amorphous Ta2O5 with 4.7 OH per nm², N atom (bonded to 2 C, and to Ta of the surface) of intact adsorbed pyridine, coverage 0.79 per nm² | r2SCAN ΔSCF on r2SCAN+rVV10 geometries (remark: not checked against measurements; one small patch, and a learned potential made the glass; the surface is metastable, as it has a lower form) | core-level binding-energy shift of N 1s with respect to N bonded to 2 C in pyridine vapor: -0.20 eV | initial-state part of the N 1s shift (relative to N bonded to 2 C in gaseous pyridine): 1.33 eV | final-state (screening) part of the N 1s shift (relative to N bonded to 2 C in gaseous pyridine): -1.53 eV
gaseous SiCl3(hmds)⁻, doublet, anion of: (bis(trimethylsilyl)amino)trichlorosilane | ωB97X-D3(BJ) | shortest centre–ligand Si–Cl bond distance: 2.118 angstrom | largest Si–Cl separation between centre and ligand: 2.304 angstrom | r(Si-N) (center to ligand): 1.749 angstrom | smallest Cl-Si-Cl angle (at the central atom): 95 degrees | largest Cl-Si-Cl angle (at the central atom): 158 degrees | smallest Cl-Si-N angle (at the central atom): 97 degrees
interstitial O at the coincidence interface of B20 CoSi(001) with O-terminated α-quartz SiO2(0001), one solute atom per 1.54 nm², matched at 8:7 surface cells, rotated by 0°, SiO2 strained by 2.9% and 1.8% | DFT (r2SCAN) (remark: not checked against measurements; an idealized interface, with no sites tried inside the SiO2; the partner has distorted; r2SCAN probably overstates its magnetism; may not be fully relaxed; the host has moments that may be an artifact; the interface was relaxed in a higher electronic state) | most negative segregation energy from an interstitial site in bulk CoSi (negative if segregation is favoured): -4.63 eV
initially bare Au(111), after adsorbing 27.5 O per nm², reaction H2O(g) → O(surface) + H2(g), 0.87 nm² cell | rev-vdW-DF2//r2SCAN+rVV10 (remark: r2SCAN+rVV10 missed its lab check; a rebuilt layer, which a real surface needn't reach) | mean energy change of the reaction on going from zero to this coverage: 2.29 eV
a-InZnO (In:Zn = 1:1), Zn atom (neighbours O at 1.92, 1.93, 2.03 and 2.06 Å; nearest metal In at 3.12 Å), defect-free quenched configuration #7 | HSE06 ΔSCF on r2SCAN geometries (remark: not checked against measurements; a learned potential made the glass) | XPS chemical shift ΔE_b of the Zn 2p level relative to its mean in the defect-free film: -0.07 eV
decomposition of surface-bound (CH₃)₃CNH₂ to surface-bound (CH₃)₃CNH and H on Mo(110) with 10.7 coadsorbed O atoms per nm², surface cell area 1.12 nm² | harmonic transition-state theory on optB88-vdW//rev-vdW-DF2 (remark: the same calculation in rev-vdW-DF2 missed its lab check on clean surfaces' barriers; the layer has a lower arrangement that the search missed; the barrier may be too high, as the path starts above the reactants' lowest state; the layer rearranges into a higher form than its reference, and a lower one may exist; any barrier to entering the layer is left out; may be too fast, as any rise to the separated fragments isn't counted) | log10(reaction probability per collision from the gas) at 300 °C, site blocking by the layer ignored: -2.8
gas-phase ion-pair formation e⁻ + SiCl3(hfac) → SiCl3⁺ + hfac⁻ + e⁻, hfac: hexafluoroacetylacetonato | B2GP-PLYP-D3(BJ)//ωB97X-D3(BJ) (remark: not checked against measurements) | thermodynamic energy threshold E_thr at 0 K: 8.03 eV
Mg/Nb co-substituted Pca2₁ HfO₂ (Mg on 3.12% of cation sites, Nb on 6.25% of cation sites), fully relaxed Hf₂₉Nb₂MgO₆₄ supercell, one special quasi-random structure | HSE06 on r2SCAN+rVV10 geometries (remark: not checked against measurements) | calculated energy band gap (counting any defect levels): 4.60 eV
baddeleyite-type HfO₂, complex formed by a substitutional carbon impurity at the oxygen site and a substitutional calcium impurity at the hafnium site (CO–CaHf), charge -1, spin 1/2, on the O site with 3 Hf at a mean 2.08 Å, about C1 symmetry, nucleus: C with 1 O at 1.47 Å and 2 Hf at 2.14 to 2.22 Å, part of the defect and with the most spin | DD-PBE0 on HSE06 geometries | ¹³C Fermi contact term a: 78.9 MHz | ¹³C anisotropic hyperfine parameter b (A∥ = a + 2b): 63.9 MHz | N↑ − N↓ in the atom's Voronoi cell: 0.714 electrons
amorphous In-Ga-Zn oxide (In:Ga:Zn = 1:2:1), Zn atom (bonded to 4 O; 3.53 Å from the defect) at an O vacancy (charge +2; the missing O was bonded to 2 Ga and 1 Zn; nearest metals Ga at 1.9 Å, Zn at 2.3 Å, Ga at 2.6 Å, Zn at 3.2 Å and Zn at 3.2 Å) | DFT (r2SCAN) (remark: not checked against measurements; a learned potential made the glass; without the cell's charged background, about 0.2 eV higher per unit of positive charge; with the core hole its sign may differ) | initial-state Zn 1s core-level shift (CLS) from the mean Zn binding energy in the defect-free film: 0.23 eV | Zn 1s binding energy shift in the initial-state approximation, relative to the same atom without the defect: 0.13 eV
OH/H-terminated GaN(101̄0) (OH on every top Ga, H on every top N) with 8.1 HCl nm⁻² adsorbed, removal of one surface atom as NH3(g), 0.99 nm² surface cell | r2SCAN+rVV10 (remark: not checked against measurements; a rebuilt layer, which a real surface needn't reach; an upper bound) | energy of removal at the most favourable site found, using surface ligands where any are needed: 3.04 eV
H₂ adsorbate on the clean (110) face of rutile-structured SnO₂, coverage 0.78 per nm², reacted: split into H (on O) and H (on Sn), 1 H-H bond opened | ωB97M-V//r2SCAN+rVV10 (remark: depends on the slab's thickness; other products may be lower) | energy change on reactive adsorption of the gas-phase molecule (negative if exothermic): -1.50 eV
non-crystalline SiCN hydrogenated to 21 at.% H (cell formula Si₄₆N₃₂C₂₆H₂₈), reaction Si-N + H2 → Si-H + H-N of one molecule with one Si-N bond, at one 1.84 Å bond picked for a low product, with the attacked Si bonded to 1 N and 3 C, and the leaving N to 3 Si at angles of 84° and 132° to the bond | PBE0-D3(BJ) on r2SCAN+rVV10 geometries (remark: the same calculation in r2SCAN+rVV10 missed its lab check on reaction energies; the glass is a bond-switching model; this glass's gap and easiest reactions may be those of defects) | energy of reaction from the separated gas molecule and glass, negative when energetically favored: -1.03 eV
cubic BN, substitutional chromium impurity at the boron site (CrB), total spin moment of 3 μB in the 0 charge state and 4 μB in the -1 charge state | HSE06 + one-dimensional multiphonon theory (remark: such values missed their lab check badly, and real capture can be far faster) | direct nonradiative multiphonon electron capture cross section at room temperature, initial charge state 0: 4.6e-17 cm² | direct nonradiative multiphonon electron capture cross section at T = 150 K, initial charge state 0: 5e-17 cm² | direct nonradiative multiphonon electron capture cross section at T = 450 K, initial charge state 0: 5.8e-17 cm² | C_n (300 K, direct multiphonon capture, defect charge q = 0 before capture): 8.4e-10 cm³/s | thermal activation energy of σ_n near 300 K, electron capture at q = 0: 0.01 eV
amorphous InGaZnO4 (cooled at 270 K/ps), O atom (bonded to 1 In, 1 Ga and 1 Zn; 3.67 Å from the defect) at interstitial H (charge +1; as a hydroxyl; nearest metals Zn at 2.3 Å, Zn at 2.5 Å, Ga at 2.7 Å, Ga at 3.0 Å and In at 3.0 Å) | LAK on r2SCAN geometries (remark: such values missed their lab check; a learned potential made the glass) | ¹⁷O NMR quadrupolar coupling parameter C_Q: 4.93 MHz
the reaction Si3H8* + F* → SiH3SiH2SiH2* + HF* on Si/Ti-terminated C54-TiSi2(131) (axes a < b < c) | rev-vdW-DF2 (remark: not checked against measurements; a bond is so stretched that an adsorbate may be little more than its pieces) | reaction energy relative to isolated adsorbed species, without coadsorbate interactions: 0.82 eV
diamond cubic Si [Fd3̄m, #227], complex formed by substitutional boron and substitutional selenium (BSi–SeSi), charge 0, spin 1/2, about Cs symmetry, nucleus: Si with 4 Si at 2.36 Å, 5.85 Å from the atom with the most spin, mean of 4 alike | r2SCAN on HSE06 geometries (remark: probably depends on the cell's size; the isotropic part lacks core polarization) | A_iso(²⁹Si): -14.7 MHz | ²⁹Si anisotropic HFCC A_aniso (A∥ = A_iso + 2A_aniso): -0.42 MHz
pristine ZrN(100) surface, etch step *NH2 + *NH → *N + NH3(g) (NH3 forming from NH2 and a neighbouring NH; once the site has reacted with 3 HF), 1.36 nm² surface cell | r2SCAN+rVV10 (remark: not checked against measurements; a higher saddle may lie on the way; its electronic state is in doubt; the initial surface may have a lower form; the saddle covers only a later part of the step; the saddle covers only part of the step) | reverse activation energy from the adsorbed products: 1.24 eV
interstitial O near the interface of ZrO2/SiO2 on Si(001), 1.5 Å into the amorphous SiO2 from interface 3, the second interface of SiO2 with ZrO2, bonded to 1 O + 1 Si at charge 0, bonded to 2 Si at charge -2 | TASK (remark: one site in one model; one charge is only metastable; not converged with the cell's size; the same calculation in HSE06 missed its lab check) | thermodynamic charge-state transition energy (0/-1) from the top of the silicon valence band: -1.10 eV | thermodynamic charge-state transition energy (0/-2) from the top of the silicon valence band: -1.22 eV | thermodynamic charge-state transition energy (-1/-2) from the top of the silicon valence band: -1.34 eV
amorphous SiO2 with 4.1 OH per nm², band of the O-H stretch of OH bonded to Si (2 modes per cell) at the reacting site before the step O-H* + SiMe3(NEt2) → O-SiMe2(NEt2)* + CH4, 1.5 nm² cell | DFT (PBEsol) (remark: such values missed their lab check in r2SCAN+rVV10; one small patch, and a learned potential made the glass) | intensity-weighted mean harmonic frequency: 3743 cm⁻¹
hydroxylated α-Al₂O₃(11̄02) surface with 4.1 terminal and 4.1 bridging OH groups per nm², C atom (bonded to 3 H and C; 3.3 Å above the adsorbate-free surface's top heavy atom) of intact adsorbed acetylacetone (enol), surface concentration Γ = 0.82 nm⁻² | r2SCAN ΔSCF on r2SCAN+rVV10 geometries (remark: not checked against measurements; at best metastable, as a reacted form is lower) | C 1s CLS (zero at C attached to 3 H and C in gas-phase acacH, with a heavy-atom bond length of 1.50 Å): 0.06 eV | initial-state part of the C 1s shift (relative to C bonded to 3 H and C in gaseous Hacac, 1.50 Å from its heavy neighbour): 0.78 eV | final-state (screening) part of the C 1s shift (relative to C bonded to 3 H and C in gaseous Hacac, 1.50 Å from its heavy neighbour): -0.72 eV
hexagonal niobium nitride NbN [P6̄m2, #187], silver diffusing interstitially | optB86b-vdW on r2SCAN geometries (remark: not checked against measurements; a lower, disordered structure isn't counted) | E_m in the (001) plane: 1.45 eV | migration barrier in all three dimensions: 2.12 eV | solution energy at the highest saddle point, relative to bulk Ag: 14.69 eV
H-terminated Ge(111) (one H per surface Ge atom), etch step (*Ge)SiBr3 + HF(g) → *GeH + SiBr3F(g) (HF breaking the last Si-Ge back bond), 1.25 nm² surface cell | r2SCAN+rVV10 (remark: its k-points omit Γ, so the gap may be too wide) | E_LUMO − E_vac of the slab (after the step, any gaseous product desorbed): -3.20 eV
Ge-Ge + 2H complex at a regular bond near the GeO₂/Ge(001) interface, in the germanium, 1.1 Å away from interface 1 | TASK (remark: one site in one model; shallow levels aren't counted) | charge state of lowest formation energy over the whole Ge band gap: 0.00 e